Computed values

The bound O–vacancy pair, with the vacancy on the Al site, in Al$_{3}$Sc [Pm$\bar{3}$m] (O next to 3 Al and 2 Sc, including the vacancy's formation, O taken from O2 gas, removed Al referred to the pure element) was studied in PBEsol on rescaled r2SCAN geometries (remark: not checked against measurements), where its heat of solution without zero-point correction equals -1.77 eV and its ΔE$_{sol}$ (with r2SCAN ZPE correction) equals -1.75 eV.

Within r2SCAN+rVV10, one H2O molecule in amorphous phase of Sc$_{2}$O$_{3}$ (at one cell's lowest site, centred 1.94 Å from the nearest atom of the undisturbed glass, closest contact H to O 1.34 Å) (remark: not checked against measurements; a learned potential made the glass; for the intact gas, which may also react with the glass) is found to have a solution energy (relative to the free gas, negative if bound) of -0.18 eV and an E$_{sol}$(with ZPE) − E$_{sol}$(without ZPE) of 0.09 eV.

Ir dissolved interstitially in low-k organosilicate glass (SiCOH) with two CH3 groups for every three Si (charge -1, Fermi level at mid-gap, mean over cells' lowest sites) was studied in r2SCAN meta-GGA (remark: not checked against measurements; the glass is a bond-switching model), where its formation energy with μ_Ir = E(bulk Ir) equals 4.63 eV and its solution energy relative to an isolated Ir atom equals -2.47 eV.

An indium atom occupying an aluminum lattice site in Al$_{3}$Ti [I4/mmm] (the lowest of the inequivalent sites, rich limits set by the pure elements or spontaneous vacancies, ignoring other compounds) was studied in PBEsol on r2SCAN geometries (remark: not checked against measurements), where its solution energy of In under Ti-rich conditions, relative to bulk In equals 0.11 eV and its solution energy of In under Al-rich conditions, relative to bulk In equals 0.65 eV.

Within r2SCAN+rVV10 on r2SCAN geometries, an extra Ru atom in fluorosilicate glass (SiOF) with 7% F (charge +2, Fermi level at mid-gap, mean over cells' lowest sites) (remark: not checked against measurements; the glass is a bond-switching model) is found to have a formation energy with μ_Ru = E(bulk Ru) of 6.53 eV and a solution energy relative to an isolated Ru atom of -0.14 eV.

A cobalt atom occupying a nitrogen lattice site in N$_{2}$TaTi [I4$_{1}$/amd] (an ordered alloy) was studied in r2SCAN meta-GGA (remark: not checked against measurements), where its Co impurity formation energy, referenced to bulk Co and N$_{2}$ equals 4.73 eV.

A silver interstitial defect in CTa$_{2}$ [P$\bar{3}$m1] was studied in optB86b-vdW on r2SCAN geometries (remark: not checked against measurements; a lower, disordered structure isn't counted), where its heat of solution of Ag from bulk silver equals 8.06 eV.

An oxygen interstitial defect in NTa [P$\bar{6}$m2] (most stable site, O next to 3 Ta and 6 N, O taken from O2 gas) was studied in PBEsol on rescaled r2SCAN geometries (remark: not checked against measurements), where its heat of solution without zero-point correction equals 0.33 eV and its ΔE$_{sol}$ (with r2SCAN ZPE correction) equals 0.42 eV.

Within r2SCAN meta-GGA, an added Y atom in a-SiO$_{2}$ (charge 0, mean over cells' lowest sites) (remark: not checked against measurements; a learned potential made the glass) is found to have a formation energy with μ_Y = E(bulk Y) of 0.22 eV and a solution energy relative to an isolated Y atom of -3.89 eV.

an extra Sn atom in fluorosilicate glass (SiOF) with 7% F (charge +1, Fermi level at mid-gap, mean over cells' lowest sites) was studied in r2SCAN+rVV10 on r2SCAN geometries (remark: not checked against measurements; the glass is a bond-switching model), where its formation energy with μ_Sn = E(bulk Sn) equals 1.93 eV and its solution energy relative to an isolated Sn atom equals -1.46 eV.

Ti on Ta's site in Ta [Im-3m] was studied in RPBE on r2SCAN geometries (remark: not checked against measurements), where its heat of solution of Ti from bulk titanium equals 0.20 eV.

One CO molecule in amorphous Si$_{40}$O$_{40}$N$_{18}$C$_{10}$H$_{14}$ cell representing SiOCN with 11 at.% H (at one cell's lowest site, centred 3.03 Å from the nearest atom of the undisturbed glass, closest contact O to H 2.67 Å) was studied in rev-vdW-DF2 on r2SCAN+rVV10 geometries (remark: not checked against measurements; the glass is a bond-switching model; for the intact gas, which may also react with the glass), where its solution energy (relative to the free gas, negative if bound) equals -0.34 eV.